Simulation summary

Crystal & Symmetry & Case & Theory & Remark & Result \\
\hline
Zr3RuZn2 & P4/mmm & - & PBEsol & - & elastic constant C33 165.4 GPa; elastic constant C44 61.10 GPa; Poisson's ratio (Hill average) 0.338; longitudinal speed of sound in a polycrystal 5.072 km/s; transverse speed of sound in a polycrystal 2.509 km/s; elastic Debye temperature 322.9 K \\
NiAu5Cu6 & Cmmm & - & r²SCAN & - & lattice constant a 3.905 Å; lattice constant b 11.76 Å; lattice constant c 7.288 Å \\
Ba$_2$Zn$_2$SiSn & P-6m2 & K$_{\mathrm{Ba}}$ center, on 1 of 8 sublattice sites & PBEsol & - & density of states within about 0.4 eV of the Fermi level 0.412 states/eV per atom \\
La$_8$AuZn$_2$ & P-1 & neutral Au$_{\mathrm{Zn}}$ center, 33 atoms per supercell & r²SCAN & - & mean outward shift of the defect site's first shell of neighbours 0.001 Å; largest shift of a host atom 0.192 Å \\
Co$_2$HfSi$_2$ & I4/mmm & Ge$_{\mathrm{Co}}$ center, on 1 of 10 sublattice sites & BLYP & doubtful: it includes the strain energy of another functional's geometry & substitution energy 3.14 eV \\
K$_2$SrCr$_2$O$_8$ & R-3m & - & MN12-SX & - & calculated band gap 4.52 eV \\
LiCaBi(100) surface & Pnma & slab thickness = 11.5 Å & HSE12s & - & ionization energy 3.71 eV \\
Pb3S2Se & Immm & (001) surface, 12.7 Å film & PBEsol & - & ionization energy 4.47 eV \\
Ca$_2$Cu$_2$Ga & C2/c & - & PBEsol & without LO-TO splitting & highest zone-center phonon 211 cm⁻¹ \\
Ta$_2$W$_2$Mo$_3$P$_7$ & P3m1 & neutral Mo$_{\mathrm{P}}$ center (site 4 of 7), 56 atoms per supercell & r²SCAN & - & mean outward shift of the defect site's first shell of neighbours 0.113 Å; largest shift of a host atom 0.255 Å \\
MgLaZnIn & F-43m & - & MACE-MPA-0 (machine-learned potential) & - & formation energy -0.36 eV per atom \\
TiSn2TaS8 & P2/m & sheet, 3 layers & LDA & - & work function 6.06 eV \\
W$_2$Mo$_2$GeSi$_7$ & P4mm & neutral W$_{\mathrm{Mo}}$ center (next to 1 Ge and 9 Si), 48 atoms per supercell & SOGGA & - & density of states within about 0.4 eV of the Fermi level 0.145 states/eV per atom \\
Sc2ZrIn & I-4m2 & (100) surface, 6.5 Å film & r²SCAN & - & work function 3.53 eV \\
Zn$_3$S$_2$Se(10-10) surface & P31m & slab thickness = 5.8 Å & r²SCAN+SOC & - & electron affinity 3.36 eV \\
SnWMoS$_6$ & Cm & - & MACE-MPA-0+D3(BJ) (machine-learned potential) & without LO-TO splitting & highest zone-center phonon 408 cm⁻¹ \\